Simulation summary

crystal & space group & method & formation energy from the elements [eV per atom] & measured \\
\hline
N$_{2}$S$_{3}$O$_{2}$·H$_{2}$O & Cm & r2SCAN+D4 & -0.4 & - \\
AcSI & Pnma & r²SCAN & -2.2 & - \\
rubidium thallium vanadium oxide (RbTl$_{2}$VO$_{4}$) & Imm2 & r2SCAN+rVV10 & -1.9 & - \\
indium(I) bromide & Cmcm & r2SCAN+rVV10 & -0.7 & formation enthalpy = -175.3 kJ/mol (298 K) \\
MgCdSn intermetallic & F-43m & r²SCAN & -0.1 & - \\
Ni$_{3}$Pb$_{2}$Bi$_{2}$ intermetallic & R-3m & r²SCAN & 0.2 & - \\
CaFe3O6 & R3 & r2SCAN+U & -1.9 & - \\
strontium manganese bismuth arsenide (Sr$_{2}$Mn$_{2}$BiAs$_{3}$) & Cm & r²SCAN & -0.9 & - \\